DFT results

Task: estimate the transition-state theory on r2SCAN+rVV10 result for tetrakis(dimethylamido)hafnium adsorbed on a full inhibitor layer of imidazole (bound by imidazole + OH* → C3H3N2* + H2O; 3.3 per nm²), less one molecule per cell, on amorphous HfO2 with 6.7 OH per nm² (1.19 nm² cell) (remark: not checked against measurements; a better pose may have been missed; one patch of a glass that a learned potential made; with estimated vibrations).
Answer: Arrhenius activation energy of molecular desorption (250 °C) 1.15 eV, log10 of the prefactor of molecular desorption in s⁻¹ (250 °C) 19.1, log10 of the rate constant of molecular desorption in s⁻¹ (150 °C) 5.3, log10 of the rate constant of molecular desorption in s⁻¹ (250 °C) 8.0 and log10 of the rate constant of molecular desorption in s⁻¹ (350 °C) 9.8

Q: What does transition-state theory on rev-vdW-DF2//r2SCAN+rVV10 give for dimethylbis(methylcyclopentadienyl)hafnium adsorbed on a full inhibitor layer of acetylacetone (enol) (bound by Hacac → C5H7O2* + ½ H2; 2.7 per nm²), less one molecule per cell, on clean tungsten (110) surface (cell footprint 1.48 nm²) (remark: not checked against measurements; with estimated vibrations)?
A: The Arrhenius activation energy of molecular desorption (250 °C) is 1.53 eV, the log10 of the rate constant of molecular desorption in s⁻¹ (150 °C) is 1.9, the log10 of the rate constant of molecular desorption in s⁻¹ (250 °C) is 5.4 and the log10 of the rate constant of molecular desorption in s⁻¹ (350 °C) is 7.7.

Q: What does transition-state theory on optB88-vdW//r2SCAN+rVV10 give for H2 adsorbed on methylated amorphous SiO2 (a model of SiOCH), with 2.8 Si-CH3 and 1.4 OH per nm², carrying the product of Mo(CO)6 → Mo(CO)5* + CO (cell footprint 1.45 nm²) (remark: not checked against measurements; one patch of a glass that a learned potential made; the slab may have a lower form)?
A: The Arrhenius activation energy of molecular desorption (250 °C) is 0.06 eV, the log10 of the rate constant of molecular desorption in s⁻¹ (150 °C) is 11.8, the log10 of the rate constant of molecular desorption in s⁻¹ (250 °C) is 11.9, the log10 of the rate constant of molecular desorption in s⁻¹ (350 °C) is 12.0 and the log10 of the rate constant of molecular desorption in s⁻¹ (450 °C) is 12.0.

Q: What does transition-state theory on optB88-vdW//r2SCAN+rVV10 give for H2 adsorbed on Si(100)-(2×1), with one H on each dimer atom, carrying the product of Ru(PhEt)(Et-chd) → Ru(PhEt)* + Et-chd (cell footprint 1.18 nm²) (remark: not checked against measurements; the precursor's own reaction is doubtful)?
A: The Arrhenius activation energy of molecular desorption (250 °C) is 0.02 eV, the log10 of the rate constant of molecular desorption in s⁻¹ (150 °C) is 12.2, the log10 of the rate constant of molecular desorption in s⁻¹ (250 °C) is 12.3, the log10 of the rate constant of molecular desorption in s⁻¹ (350 °C) is 12.3 and the log10 of the rate constant of molecular desorption in s⁻¹ (450 °C) is 12.3.

Q: What does transition-state theory on optB88-vdW//r2SCAN+rVV10 give for MoF6 adsorbed on bare Rh(111) (0.99 nm² cell) (remark: not checked against measurements; its electronic state is in doubt; r2SCAN+rVV10's magnetism here may be an artefact)?
A: The Arrhenius activation energy of molecular desorption (250 °C) is 0.99 eV, the log10 of the rate constant of molecular desorption in s⁻¹ (150 °C) is 3.8, the log10 of the rate constant of molecular desorption in s⁻¹ (250 °C) is 6.1, the log10 of the rate constant of molecular desorption in s⁻¹ (350 °C) is 7.6 and the log10 of the rate constant of molecular desorption in s⁻¹ (450 °C) is 8.6.

Task: estimate the transition-state theory on ωB97M-V//r2SCAN+rVV10 result for (1-ethyl-1,4-cyclohexadiene)(ethylbenzene)ruthenium adsorbed on amorphous Si$_3$N$_4$ slab terminated by F (4.3 per nm²) and NH (4.3 per nm²) (cell footprint 1.16 nm²) (remark: not checked against measurements; crowded by its periodic images; one patch of a glass that a learned potential made; the slab has a lower form).
Answer: Arrhenius activation energy of molecular desorption (250 °C) 0.99 eV, log10 of the rate constant of molecular desorption in s⁻¹ (150 °C) 6.5, log10 of the rate constant of molecular desorption in s⁻¹ (250 °C) 8.8, log10 of the rate constant of molecular desorption in s⁻¹ (350 °C) 10.3 and log10 of the rate constant of molecular desorption in s⁻¹ (450 °C) 11.4

Task: estimate the transition-state theory on r2SCAN+rVV10 result for tris(tert-butoxy)(hydroxy)silane adsorbed on a full inhibitor layer of aniline (bound by aniline → C6H6N* + ½ H2; 1.9 per nm²) on bare Ru(0001) (1.57 nm² cell) (remark: not checked against measurements; with estimated vibrations).
Answer: Arrhenius activation energy of molecular desorption (250 °C) 1.46 eV, log10 of the prefactor of molecular desorption in s⁻¹ (250 °C) 19.7, log10 of the rate constant of molecular desorption in s⁻¹ (150 °C) 2.3, log10 of the rate constant of molecular desorption in s⁻¹ (250 °C) 5.6 and log10 of the rate constant of molecular desorption in s⁻¹ (350 °C) 7.9

Task: estimate the transition-state theory on optB88-vdW//r2SCAN+rVV10 result for bis(ethylcyclopentadienyl)ruthenium adsorbed on a full inhibitor layer of imidazole (bound by imidazole → C3H3N2* + ½ H2; 3.9 per nm²), less one molecule per cell, on clean TiN(100) (cell footprint 1.78 nm²) (remark: not checked against measurements; the inhibitors move aside, over an unknown barrier; with estimated vibrations).
Answer: Arrhenius activation energy of molecular desorption (250 °C) 1.68 eV, log10 of the rate constant of molecular desorption in s⁻¹ (150 °C) -2.2, log10 of the rate constant of molecular desorption in s⁻¹ (250 °C) 1.7 and log10 of the rate constant of molecular desorption in s⁻¹ (350 °C) 4.2

Task: estimate the transition-state theory on rev-vdW-DF2//r2SCAN+rVV10 result for (tert-butylimido)tris(dimethylamido)tantalum adsorbed on a full inhibitor layer of aniline (bound by aniline → C6H6N* + ½ H2; 2.6 per nm²), less one molecule per cell, on clean molybdenum (110) surface (cell footprint 1.54 nm²) (remark: not checked against measurements; its electronic state is in doubt; with estimated vibrations).
Answer: Arrhenius activation energy of molecular desorption (250 °C) 0.83 eV, log10 of the rate constant of molecular desorption in s⁻¹ (150 °C) 9.8, log10 of the rate constant of molecular desorption in s⁻¹ (250 °C) 11.8 and log10 of the rate constant of molecular desorption in s⁻¹ (350 °C) 13.0

Q: What does transition-state theory on rev-vdW-DF2//r2SCAN+rVV10 give for bis(ethylcyclopentadienyl)ruthenium adsorbed on hydroxylated hexagonal La$_2$O$_3$(0001) (10.0 OH/nm²) (cell footprint 1.20 nm²) (remark: not checked against measurements; the slab has a lower form; the surface has many forms, and lower ones may exist)?
A: The Arrhenius activation energy of molecular desorption (250 °C) is 0.70 eV, the log10 of the rate constant of molecular desorption in s⁻¹ (150 °C) is 9.4, the log10 of the rate constant of molecular desorption in s⁻¹ (250 °C) is 11.0, the log10 of the rate constant of molecular desorption in s⁻¹ (350 °C) is 12.0 and the log10 of the rate constant of molecular desorption in s⁻¹ (450 °C) is 12.8.

Q: What does transition-state theory on optB88-vdW//r2SCAN+rVV10 give for trimethylindium adsorbed on a full inhibitor layer of aniline (bound by aniline + OH* → C6H6N* + H2O; 4.5 per nm²), less one molecule per cell, on a-Al$_2$O$_3$ (7.2 OH/nm²) (cell footprint 1.11 nm²) (remark: not checked against measurements; one patch of a glass that a learned potential made; the slab has a lower form; with estimated vibrations)?
A: The Arrhenius activation energy of molecular desorption (250 °C) is 1.18 eV, the log10 of the rate constant of molecular desorption in s⁻¹ (150 °C) is 6.4, the log10 of the rate constant of molecular desorption in s⁻¹ (250 °C) is 9.1 and the log10 of the rate constant of molecular desorption in s⁻¹ (350 °C) is 10.9.

Task: estimate the transition-state theory on HSE06-D3(BJ)//r2SCAN+rVV10 result for H2O adsorbed on a full inhibitor layer of ethanol (bound by EtOH + OH* → C2H5O* + H2O; 4.5 per nm²) on hydroxylated monoclinic ZrO2(-111), with 4.5 bridging OH per nm² (1.33 nm² cell) (remark: r2SCAN+rVV10 missed its lab check on layers' densities and losses).
Answer: Arrhenius activation energy of molecular desorption (250 °C) 1.10 eV, log10 of the rate constant of molecular desorption in s⁻¹ (150 °C) 3.8, log10 of the rate constant of molecular desorption in s⁻¹ (250 °C) 6.3, log10 of the rate constant of molecular desorption in s⁻¹ (350 °C) 8.0 and log10 of the rate constant of molecular desorption in s⁻¹ (450 °C) 9.2

Q: What does transition-state theory on r2SCAN+rVV10 give for MoO2Cl2 adsorbed on a full inhibitor layer of butylphosphonic acid (bound by BuPO3H2 + OH* → PC4H10O3* + H2O; 1.4 per nm²), less one molecule per cell, on amorphous WO3 with 4.1 OH per nm² (a model of tungsten's native oxide) (1.46 nm² cell) (remark: not checked against measurements; one patch of a glass that a learned potential made; with estimated vibrations)?
A: The Arrhenius activation energy of molecular desorption (400 °C) is 0.83 eV, the log10 of the prefactor of molecular desorption in s⁻¹ (400 °C) is 17.9, the log10 of the rate constant of molecular desorption in s⁻¹ (250 °C) is 9.9, the log10 of the rate constant of molecular desorption in s⁻¹ (400 °C) is 11.7 and the log10 of the rate constant of molecular desorption in s⁻¹ (550 °C) is 12.8.

Task: estimate the transition-state theory on r2SCAN+rVV10 result for bis(ethylcyclopentadienyl)ruthenium adsorbed on a full inhibitor layer of butylphosphonic acid (bound by BuPO3H2 + OH* → PC4H10O3* + H2O; 3.4 per nm²) on a-MoO$_3$ with 4.1 OH/nm² (Mo native oxide model) (cell footprint 1.46 nm²) (remark: not checked against measurements; one patch of a glass that a learned potential made; with estimated vibrations).
Answer: Arrhenius activation energy of molecular desorption (250 °C) 0.54 eV, log10 of the prefactor of molecular desorption in s⁻¹ (250 °C) 18.2, log10 of the rate constant of molecular desorption in s⁻¹ (150 °C) 11.8 and log10 of the rate constant of molecular desorption in s⁻¹ (250 °C) 13.0

Task: estimate the transition-state theory on optB88-vdW//r2SCAN+rVV10 result for bis(ethylcyclopentadienyl)ruthenium adsorbed on a full inhibitor layer of aniline (bound by aniline + OH* → C6H6N* + H2O; 4.9 per nm²) on OH-terminated wurtzite ZnO(0001) with a bridging hydroxyl density of 5.6 nm⁻² (cell footprint 1.44 nm²) (remark: not checked against measurements; the polar slab has an unscreened field; with estimated vibrations).
Answer: Arrhenius activation energy of molecular desorption (250 °C) 0.86 eV, log10 of the rate constant of molecular desorption in s⁻¹ (150 °C) 7.9, log10 of the rate constant of molecular desorption in s⁻¹ (250 °C) 9.9 and log10 of the rate constant of molecular desorption in s⁻¹ (350 °C) 11.2

Q: What does transition-state theory on optB88-vdW//r2SCAN+rVV10 give for dimethylbis(methylcyclopentadienyl)hafnium adsorbed on a full inhibitor layer of aniline (bound by aniline → C6H6N* + ½ H2; 5.4 per nm²), less one molecule per cell, on clean copper (111) surface (cell footprint 1.48 nm²) (remark: not checked against measurements; with estimated vibrations)?
A: The Arrhenius activation energy of molecular desorption (250 °C) is 0.77 eV, the log10 of the rate constant of molecular desorption in s⁻¹ (150 °C) is 9.2, the log10 of the rate constant of molecular desorption in s⁻¹ (250 °C) is 11.0 and the log10 of the rate constant of molecular desorption in s⁻¹ (350 °C) is 12.2.

Task: estimate the transition-state theory on rev-vdW-DF2//r2SCAN+rVV10 result for bis(tert-butylimido)bis(dimethylamido)molybdenum adsorbed on clean cobalt (0001) surface (cell footprint 1.47 nm²) (remark: this method missed its lab check on desorption).
Answer: Arrhenius activation energy of molecular desorption (250 °C) 2.15 eV, log10 of the rate constant of molecular desorption in s⁻¹ (150 °C) -2.5, log10 of the rate constant of molecular desorption in s⁻¹ (250 °C) 2.5, log10 of the rate constant of molecular desorption in s⁻¹ (350 °C) 5.8 and log10 of the rate constant of molecular desorption in s⁻¹ (450 °C) 8.1